Computed values

formula & symmetry & case & method & surface energy σ [J/m^2] \\
\hline
(010) monoclinic RbK₂SnSb₃ surface & #8 & 8.6 Å film & SevenNet-l3i5 (machine-learned potential) & 0.26 \\